Relaxed structures from a DFT study of Ta on Si's site at the Lomer edge dislocation in Si (Fd-3m)

They can include metastable forms and reference structures, such as a clean host or a free molecule. Learned potentials proposed many of the starting structures, and made any amorphous part.

The defect in the dipole's cell (Si559Ta, net moment 1 μB), relaxed in r2SCAN:
560
Lattice="19.118 -19.3038 -1.9265 19.1181 19.3038 1.9234 0 0 15.3992" pbc="T T T"
Si 19.16 -17.243 -0.002
Si 21.191 -15.866 -0.002
Si 17.332 -15.846 -0.002
Si 15.881 -11.683 -0.001
Si 19.617 -11.742 -0.002
Si 23.464 -11.733 -0.002
Si 12.086 -11.612 -0.001
Si 25.447 -10.37 -0.002
Si 14.012 -10.331 -0.001
Si 17.772 -10.32 -0.001
Si 21.544 -10.347 -0.002
Si 8.275 -6.468 0
Si 12.115 -6.472 -0.001
Si 15.822 -6.319 -0.001
Si 19.537 -6.189 0
Si 23.406 -6.161 0
Si 27.358 -6.035 -0.002
Si 31.281 -6.038 -0.003
Si 10.196 -5.235 -0.001
Si 6.494 -5.017 0
Si 13.9 -5.023 -0.001
Si 17.579 -4.822 -0.001
Si 21.406 -4.8 0
Si 25.303 -4.734 0
Si 33.341 -4.741 -0.004
Si 29.323 -4.576 -0.003
Si 9.011 -1.238 -0.001
Si 11.395 -1.24 0
Si 5.412 -0.761 0
Si 14.997 -0.761 0
Si 1.539 -0.704 0.001
Si 18.884 -0.698 0.005
Si 35.906 -0.664 -0.002
Si 22.781 -0.638 0.016
Si 31.987 -0.568 -0.015
Si 26.738 -0.517 -0.011
Si 18.845 -18.591 1.924
Si 17.552 -14.49 1.92
Si 21.381 -14.495 1.922
Si 19.511 -13.111 1.921
Si 23.387 -13.137 1.922
Si 15.797 -12.997 1.92
Si 10.189 -9.015 1.921
Si 14.03 -9.033 1.917
Si 17.779 -8.983 1.923
Si 21.55 -8.954 1.922
Si 25.45 -8.934 1.922
Si 29.315 -8.929 1.923
Si 8.262 -7.744 1.924
Si 12.121 -7.75 1.922
Si 15.878 -7.639 1.922
Si 19.627 -7.56 1.923
Si 23.472 -7.567 1.922
Si 27.379 -7.484 1.923
Si 10.2 -3.989 1.924
Si 6.589 -3.715 1.925
Si 13.813 -3.72 1.923
Si 17.4 -3.46 1.923
Si 21.237 -3.424 1.923
Si 25.187 -3.329 1.922
Si 33.471 -3.346 1.923
Si 29.341 -3.114 1.923
Si 8.513 -2.472 1.924
Si 11.89 -2.476 1.924
Si 4.99 -2.094 1.925
Si 15.414 -2.098 1.923
Si 19.215 -2.053 1.923
Si 23.088 -2.01 1.923
Si 35.572 -2.017 1.922
Si 27.097 -1.884 1.922
Si 31.581 -1.895 1.922
Ta 26.832 1.786 1.923
Si 7.937 1.899 1.924
Si 12.468 1.896 1.924
Si 3.922 2.026 1.925
Si 16.489 2.027 1.924
Si 20.394 2.077 1.924
Si 24.151 2.121 1.923
Si 34.437 2.105 1.922
Si 30.863 2.496 1.923
Si 10.199 3.112 1.924
Si 6.036 3.344 1.924
Si 14.368 3.343 1.924
Si 18.334 3.45 1.924
Si 22.189 3.536 1.924
Si 28.789 3.522 1.923
Si 32.816 3.723 1.922
Si 25.695 3.967 1.923
Si 8.257 7.483 1.924
Si 12.133 7.482 1.924
Si 16.039 7.571 1.924
Si 19.877 7.574 1.924
Si 23.602 7.645 1.923
Si 27.368 7.741 1.923
Si 10.195 8.925 1.924
Si 14.059 8.934 1.924
Si 17.952 8.964 1.924
Si 21.715 9.003 1.923
Si 25.454 9.017 1.923
Si 29.302 9.002 1.923
Si 23.683 13.001 1.923
Si 16.114 13.137 1.924
Si 19.975 13.118 1.924
Si 18.111 14.504 1.923
Si 21.929 14.494 1.923
Si 29.189 5.039 3.716
Si 19.193 -17.246 3.848
Si 21.21 -15.865 3.848
Si 17.38 -15.843 3.848
Si 15.878 -11.684 3.844
Si 19.616 -11.742 3.845
Si 23.464 -11.733 3.846
Si 12.067 -11.633 3.799
Si 25.447 -10.37 3.847
Si 13.998 -10.346 3.823
Si 17.77 -10.321 3.846
Si 21.544 -10.347 3.846
Si 8.276 -6.469 3.849
Si 12.116 -6.473 3.846
Si 15.822 -6.32 3.845
Si 19.538 -6.189 3.846
Si 23.406 -6.161 3.845
Si 27.358 -6.036 3.847
Si 31.281 -6.038 3.848
Si 10.197 -5.236 3.848
Si 6.495 -5.017 3.849
Si 13.9 -5.024 3.847
Si 17.578 -4.823 3.846
Si 21.407 -4.8 3.846
Si 25.303 -4.735 3.845
Si 33.341 -4.741 3.849
Si 29.323 -4.576 3.848
Si 9.011 -1.238 3.849
Si 11.395 -1.241 3.849
Si 5.412 -0.76 3.849
Si 14.997 -0.762 3.847
Si 1.539 -0.704 3.849
Si 18.883 -0.7 3.843
Si 35.906 -0.663 3.846
Si 22.781 -0.639 3.831
Si 7.548 0.547 3.849
Si 12.858 0.545 3.849
Si 3.603 0.671 3.85
Si 16.81 0.671 3.848
Si 20.706 0.72 3.842
Si 34.093 0.76 3.849
Si 10.196 4.572 3.849
Si 6.164 4.742 3.849
Si 14.225 4.74 3.849
Si 18.115 4.812 3.849
Si 32.984 5.019 3.841
Si 8.23 6.034 3.849
Si 12.159 6.034 3.848
Si 16.113 6.17 3.85
Si 19.969 6.208 3.849
Si 31.11 6.349 3.798
Si 27.406 6.466 3.849
Si 25.455 10.3 3.848
Si 14.06 10.368 3.849
Si 17.955 10.353 3.85
Si 16.038 11.736 3.85
Si 23.613 11.689 3.849
Si 12.134 11.819 3.849
Si 19.875 11.753 3.849
Si 22.12 15.849 3.849
Si 18.294 15.872 3.849
Si 20.31 17.255 3.848
Si 31.987 -0.568 3.86
Si 26.738 -0.517 3.856
Si 24.618 0.794 3.865
Si 30.578 1.242 3.866
Si 28.235 1.269 3.935
Si 21.928 4.845 3.87
Si 25.562 5.105 3.916
Si 23.64 6.372 3.878
Si 21.719 10.335 3.85
Si 18.847 -18.589 5.774
Si 17.573 -14.485 5.772
Si 21.391 -14.494 5.772
Si 19.526 -13.106 5.772
Si 23.393 -13.135 5.772
Si 15.823 -12.987 5.776
Si 10.195 -9.012 5.772
Si 14.024 -9.046 5.753
Si 17.779 -8.983 5.77
Si 21.549 -8.954 5.77
Si 25.45 -8.935 5.771
Si 29.315 -8.929 5.772
Si 8.266 -7.743 5.774
Si 12.125 -7.748 5.772
Si 15.872 -7.647 5.763
Si 19.626 -7.559 5.77
Si 23.471 -7.568 5.769
Si 27.379 -7.485 5.771
Si 10.2 -3.99 5.773
Si 6.588 -3.715 5.774
Si 13.813 -3.721 5.772
Si 17.397 -3.464 5.771
Si 21.236 -3.419 5.764
Si 25.177 -3.338 5.769
Si 33.469 -3.348 5.778
Si 29.329 -3.119 5.775
Si 8.513 -2.473 5.773
Si 11.89 -2.477 5.774
Si 4.99 -2.094 5.774
Si 15.412 -2.098 5.772
Si 19.209 -2.05 5.77
Si 23.087 -2.003 5.764
Si 35.568 -2.015 5.772
Si 27.078 -1.893 5.784
Si 31.576 -1.906 5.782
Si 7.94 1.898 5.774
Si 12.457 1.895 5.773
Si 3.935 2.025 5.774
Si 16.462 2.022 5.773
Si 20.318 2.053 5.771
Si 24.117 2.112 5.785
Si 34.513 2.099 5.772
Si 27.608 2.449 5.834
Si 31.007 2.49 5.787
Si 10.198 3.11 5.773
Si 6.043 3.344 5.774
Si 14.352 3.343 5.774
Si 18.301 3.439 5.772
Si 22.121 3.467 5.778
Si 25.709 3.732 5.785
Si 32.925 3.733 5.777
Si 29.289 3.978 5.752
Si 8.257 7.483 5.774
Si 12.133 7.482 5.774
Si 16.038 7.571 5.775
Si 19.877 7.572 5.777
Si 23.594 7.665 5.8
Si 27.382 7.746 5.773
Si 10.195 8.924 5.773
Si 14.058 8.934 5.774
Si 17.953 8.962 5.775
Si 21.706 9.013 5.784
Si 25.46 9.016 5.773
Si 29.308 9.01 5.771
Si 23.683 13.001 5.774
Si 16.114 13.138 5.775
Si 19.976 13.118 5.775
Si 18.112 14.504 5.774
Si 21.93 14.494 5.774
Si 19.195 -17.246 7.698
Si 21.213 -15.864 7.698
Si 17.385 -15.84 7.698
Si 15.893 -11.674 7.699
Si 19.625 -11.738 7.698
Si 23.467 -11.732 7.697
Si 12.112 -11.571 7.699
Si 25.449 -10.369 7.697
Si 10.194 -10.288 7.699
Si 14.035 -10.305 7.699
Si 17.782 -10.313 7.699
Si 21.549 -10.343 7.697
Si 8.279 -6.468 7.699
Si 12.119 -6.474 7.698
Si 15.814 -6.334 7.697
Si 19.536 -6.19 7.694
Si 23.4 -6.165 7.693
Si 27.355 -6.04 7.698
Si 31.279 -6.04 7.699
Si 10.2 -5.236 7.699
Si 6.496 -5.017 7.699
Si 13.901 -5.024 7.697
Si 17.571 -4.831 7.695
Si 21.403 -4.797 7.691
Si 25.298 -4.743 7.694
Si 33.34 -4.744 7.7
Si 29.318 -4.581 7.699
Si 9.009 -1.241 7.699
Si 11.391 -1.244 7.699
Si 5.412 -0.761 7.699
Si 14.985 -0.766 7.697
Si 1.539 -0.705 7.7
Si 18.855 -0.71 7.697
Si 22.732 -0.664 7.697
Si 35.902 -0.663 7.697
Si 26.666 -0.549 7.708
Si 31.962 -0.545 7.699
Si 7.548 0.547 7.699
Si 12.85 0.545 7.698
Si 3.604 0.672 7.699
Si 16.793 0.668 7.698
Si 20.666 0.709 7.697
Si 24.54 0.766 7.701
Si 34.094 0.768 7.698
Si 28.126 1.231 7.736
Si 30.504 1.244 7.702
Si 10.196 4.572 7.699
Si 6.168 4.742 7.699
Si 14.223 4.74 7.699
Si 18.115 4.809 7.698
Si 21.926 4.824 7.701
Si 25.603 5.036 7.705
Si 33.015 5.03 7.7
Si 29.299 5.221 7.688
Si 8.232 6.035 7.699
Si 12.159 6.034 7.699
Si 16.113 6.168 7.699
Si 19.975 6.202 7.699
Si 23.674 6.321 7.701
Si 27.392 6.475 7.699
Si 31.215 6.46 7.69
Si 21.716 10.341 7.706
Si 25.461 10.3 7.698
Si 14.059 10.368 7.699
Si 17.955 10.352 7.7
Si 16.037 11.736 7.7
Si 23.616 11.688 7.698
Si 12.133 11.818 7.699
Si 19.872 11.757 7.703
Si 18.291 15.875 7.698
Si 22.12 15.85 7.698
Si 20.309 17.256 7.698
Si 18.847 -18.59 9.623
Si 17.573 -14.484 9.624
Si 21.391 -14.494 9.623
Si 19.526 -13.106 9.623
Si 23.393 -13.134 9.622
Si 15.823 -12.987 9.622
Si 10.196 -9.011 9.626
Si 14.025 -9.044 9.643
Si 17.781 -8.979 9.626
Si 21.55 -8.953 9.623
Si 25.449 -8.934 9.623
Si 29.315 -8.931 9.622
Si 8.266 -7.742 9.624
Si 12.126 -7.747 9.626
Si 15.873 -7.644 9.633
Si 19.629 -7.554 9.624
Si 23.47 -7.565 9.623
Si 27.379 -7.488 9.623
Si 10.198 -3.991 9.624
Si 6.587 -3.716 9.624
Si 13.809 -3.723 9.624
Si 17.39 -3.468 9.621
Si 21.222 -3.434 9.622
Si 25.165 -3.352 9.622
Si 33.464 -3.343 9.622
Si 29.319 -3.119 9.622
Si 8.511 -2.474 9.623
Si 11.888 -2.477 9.624
Si 4.989 -2.094 9.624
Si 15.407 -2.1 9.623
Si 19.2 -2.058 9.622
Si 23.065 -2.019 9.622
Si 35.567 -2.016 9.622
Si 27.062 -1.914 9.622
Si 31.569 -1.896 9.622
Si 7.94 1.898 9.624
Si 12.455 1.895 9.624
Si 3.937 2.025 9.624
Si 16.456 2.022 9.623
Si 20.312 2.053 9.623
Si 24.102 2.102 9.623
Si 34.516 2.103 9.622
Si 27.613 2.479 9.622
Si 30.998 2.479 9.623
Si 10.197 3.111 9.624
Si 6.044 3.345 9.624
Si 14.349 3.343 9.624
Si 18.295 3.438 9.623
Si 22.117 3.465 9.623
Si 25.695 3.728 9.622
Si 32.919 3.726 9.622
Si 29.303 3.987 9.622
Si 8.258 7.483 9.624
Si 12.133 7.481 9.623
Si 16.04 7.57 9.623
Si 19.879 7.569 9.623
Si 23.609 7.636 9.623
Si 27.382 7.751 9.623
Si 10.196 8.924 9.623
Si 14.06 8.932 9.623
Si 17.955 8.96 9.624
Si 21.719 8.996 9.623
Si 25.458 9.014 9.623
Si 23.686 13.001 9.622
Si 16.113 13.137 9.626
Si 19.972 13.124 9.624
Si 18.108 14.508 9.624
Si 21.931 14.494 9.623
Si 19.193 -17.246 11.548
Si 21.211 -15.865 11.548
Si 17.381 -15.843 11.548
Si 19.617 -11.74 11.55
Si 23.463 -11.733 11.548
Si 25.446 -10.37 11.548
Si 21.544 -10.345 11.549
Si 27.356 -6.04 11.546
Si 31.28 -6.041 11.546
Si 10.197 -5.236 11.55
Si 6.494 -5.017 11.549
Si 25.298 -4.742 11.55
Si 33.341 -4.744 11.544
Si 29.319 -4.581 11.546
Si 9.008 -1.24 11.548
Si 11.391 -1.243 11.549
Si 5.412 -0.761 11.549
Si 14.985 -0.765 11.548
Si 1.539 -0.705 11.549
Si 18.854 -0.711 11.547
Si 22.731 -0.664 11.548
Si 35.902 -0.663 11.546
Si 26.666 -0.549 11.537
Si 31.962 -0.545 11.545
Si 7.548 0.547 11.549
Si 12.85 0.545 11.549
Si 3.604 0.672 11.549
Si 16.792 0.669 11.548
Si 20.666 0.709 11.547
Si 24.54 0.766 11.544
Si 34.094 0.769 11.546
Si 28.126 1.231 11.508
Si 30.504 1.244 11.544
Si 10.196 4.572 11.549
Si 6.168 4.742 11.549
Si 14.222 4.74 11.549
Si 18.115 4.809 11.548
Si 21.926 4.824 11.545
Si 25.602 5.036 11.539
Si 33.015 5.03 11.544
Si 8.232 6.035 11.549
Si 12.159 6.034 11.549
Si 16.113 6.168 11.549
Si 19.975 6.202 11.547
Si 23.673 6.321 11.544
Si 27.392 6.475 11.546
Si 21.717 10.341 11.539
Si 25.461 10.3 11.547
Si 14.06 10.366 11.548
Si 17.956 10.351 11.547
Si 16.038 11.733 11.548
Si 23.616 11.688 11.547
Si 12.134 11.815 11.549
Si 19.872 11.756 11.544
Si 22.119 15.85 11.548
Si 18.29 15.875 11.549
Si 20.309 17.256 11.548
Si 15.879 -11.683 11.553
Si 12.068 -11.632 11.598
Si 10.19 -10.293 11.55
Si 13.999 -10.345 11.573
Si 17.771 -10.318 11.55
Si 8.275 -6.468 11.55
Si 12.116 -6.472 11.551
Si 15.822 -6.319 11.553
Si 19.538 -6.186 11.552
Si 23.401 -6.164 11.551
Si 13.9 -5.023 11.551
Si 17.578 -4.82 11.551
Si 21.405 -4.795 11.554
Si 29.298 5.221 11.557
Si 31.215 6.46 11.554
Si 27.607 2.449 13.41
Si 23.595 7.664 13.445
Si 18.845 -18.591 13.473
Si 17.552 -14.489 13.476
Si 21.381 -14.495 13.473
Si 19.512 -13.11 13.474
Si 23.387 -13.136 13.473
Si 15.798 -12.996 13.476
Si 10.189 -9.015 13.477
Si 14.03 -9.033 13.48
Si 17.779 -8.982 13.475
Si 21.55 -8.954 13.474
Si 25.45 -8.935 13.473
Si 29.314 -8.929 13.472
Si 8.262 -7.744 13.475
Si 12.121 -7.75 13.475
Si 15.878 -7.639 13.476
Si 19.627 -7.559 13.475
Si 23.471 -7.568 13.475
Si 27.379 -7.485 13.473
Si 10.199 -3.989 13.474
Si 6.588 -3.715 13.474
Si 13.812 -3.719 13.475
Si 17.399 -3.458 13.476
Si 21.236 -3.418 13.482
Si 25.177 -3.337 13.475
Si 33.47 -3.348 13.467
Si 29.33 -3.118 13.469
Si 8.511 -2.472 13.474
Si 11.889 -2.475 13.474
Si 4.989 -2.094 13.475
Si 15.412 -2.097 13.474
Si 19.211 -2.047 13.477
Si 23.087 -2.002 13.482
Si 35.569 -2.016 13.471
Si 27.078 -1.892 13.461
Si 31.576 -1.906 13.463
Si 7.94 1.898 13.474
Si 12.457 1.895 13.474
Si 3.935 2.025 13.474
Si 16.462 2.022 13.474
Si 20.318 2.053 13.474
Si 24.117 2.112 13.461
Si 34.513 2.1 13.471
Si 31.006 2.49 13.458
Si 10.198 3.111 13.474
Si 6.043 3.344 13.474
Si 14.352 3.343 13.474
Si 18.301 3.44 13.474
Si 22.12 3.467 13.468
Si 25.709 3.731 13.459
Si 32.925 3.732 13.467
Si 29.288 3.978 13.492
Si 8.256 7.483 13.474
Si 12.133 7.481 13.474
Si 16.039 7.571 13.473
Si 19.877 7.572 13.47
Si 27.382 7.746 13.472
Si 10.195 8.924 13.474
Si 14.059 8.933 13.473
Si 17.953 8.961 13.473
Si 21.706 9.013 13.462
Si 25.46 9.016 13.473
Si 23.683 13.002 13.472
Si 16.114 13.136 13.472
Si 19.975 13.118 13.472
Si 18.111 14.504 13.473
Si 21.929 14.494 13.473
Si 28.235 1.269 15.309
Si 25.561 5.105 15.329
Si 7.548 0.548 15.399
Si 12.857 0.546 15.399
Si 3.602 0.671 15.399
Si 16.81 0.671 15.398
Si 20.706 0.722 15.405
Si 24.617 0.795 15.381
Si 34.094 0.76 15.394
Si 30.578 1.242 15.38
Si 10.196 4.572 15.399
Si 6.164 4.742 15.399
Si 14.225 4.74 15.399
Si 18.115 4.811 15.398
Si 21.927 4.845 15.377
Si 32.984 5.02 15.403
Si 8.23 6.035 15.399
Si 12.159 6.033 15.4
Si 16.113 6.169 15.398
Si 19.968 6.208 15.398
Si 31.11 6.349 15.446
Si 23.64 6.371 15.368
Si 27.406 6.466 15.397
Si 21.719 10.335 15.396
Si 25.455 10.3 15.397
Si 14.06 10.368 15.398
Si 17.956 10.352 15.397
Si 16.038 11.736 15.398
Si 23.613 11.689 15.397
Si 12.134 11.818 15.398
Si 19.875 11.752 15.398
Si 22.119 15.85 15.398
Si 18.292 15.873 15.398
Si 20.309 17.256 15.398
Si 29.189 5.039 15.529
